First-principles data

Calculations on Rb4AgH5 [No. 166] (cell parameters taken from Rb4KH5) with GGA-PBEsol yield a theoretical band gap of 0.64 eV.
With HSE06 hybrid DFT, we obtain for Ti4Ga3Si5 [Cm] a theoretical band gap of 0.00 eV.
With LMBJ, we obtain for SrZnOTe [No. 186] (-1.5% equibiaxial strain in (10-10)) a theoretical band gap of 3.08 eV.
Calculations on NbPt3 [No. 221] with PBEsol+SOC yield a theoretical band gap of 0.00 eV.
With r2SCAN meta-GGA, we obtain for NaAuC2 [P4/mmm] a theoretical band gap of 1.29 eV.
Calculations on stannite AZTS with B3LYP yield a theoretical band gap of 1.56 eV.
Calculations on Ba2SnTe3 [No. 164] with HSE06 hybrid DFT yield a theoretical band gap of 1.92 eV.
With r²SCAN+D3(BJ), we obtain for MgGa2SnO6 [No. 164] a theoretical band gap of 1.10 eV.
Calculations on Sc4SnN2Se [No. 187] with DFT-LDA yield a theoretical band gap of 0.00 eV.
Calculations on TaZr2 [No. 65] with HSE06 hybrid DFT yield a theoretical band gap of 0.00 eV.
Calculations on AsSeCl [C2/m] with TASK yield a theoretical band gap of 1.59 eV.
Calculations on Ta4Mo3 [I4/mmm] with HSE06 hybrid DFT yield a theoretical band gap of 0.00 eV.